Computed values

| Compound | Symmetry | Case | Method | Remark | Result | measured |
|---|---|---|---|---|---|---|
| NaSbO2 (001) surface | C2/c | 8.7 Å film | vdW-DF-cx | - | ionization potential 4.53 eV | - |
| Al3PAsSb | P3m1 | neutral As-on-P antisite (As_P), 24-atom cell | HSE06@PBE | - | theoretical widest gap near the Fermi level 1.079 eV; theoretical gap between filled and empty levels 1.079 eV | - |
| Ga4AlSb5 | Cm | neutral Al-on-Ga antisite (site 1 of 2), 30-atom cell | r2SCAN meta-GGA | - | theoretical widest gap near the Fermi level 0.746 eV; theoretical gap between filled and empty levels 0.746 eV | Al0.2Ga0.8Sb (alloy, F-43m): band gap = 0.94 eV (300 K, cast ingot, p-type 8.6e17 to 2.8e18 cm-3, optical) |
| Na2Ag3Cl5 (010) surface | C2/m | 3.9 Å film | DFT (PBEsol) | - | electron affinity 2.99 eV | - |
| Hf2CSn MAX phase | P6_3/mmc | neutral Hf vacancy (V_Hf), 32-atom cell | DFT (PBEsol) | - | mean outward shift of the defect site's first shell of neighbours 0.094 Å; largest shift of a host atom 0.094 Å | - |
| tetragonal CsO2 (001) surface | - | 14.3 Å film | DFT (PBE) | - | surface energy 0.12 J/m² | - |
| Si2CGe | Pmm2 | Ga-for-Si substitution (Ga_Si) (next to 2 Ge and 2 Si), 1 in 16 | PET-OMat-S (machine-learned potential) | - | substitution energy 0.13 eV | - |
| WTiSe2Te2 | P-6m2 | P-for-Se substitution (P_Se), 25% P | optB88-vdW | - | density of states within about 0.4 eV of the Fermi level 0.566 states/eV per atom | - |
| YScCl6 | R3 | sheet, 1 layer | HSE06 hybrid DFT | - | theoretical smallest direct gap 5.747 eV | - |
| ordered In0.5Ga0.5S0.5Se0.5 | P3m1 | - | PBE+D3(BJ) | - | theoretical band gap 0.69 eV | - |
| 4H-SnS2 | P63mc | - | DFT-LDA | - | volume 21.7 Å³ per atom | - |
| BeCd3Zn2S6 | P3m1 | neutral Xe in an interstitial position (Xe_i), 36-atom cell, from the pure elements | r2SCAN meta-GGA | doubtful: the cells may differ in a second way, such as a distortion that only some of them made, so their differences needn't come from the stated change | defect formation energy 4.66 eV | - |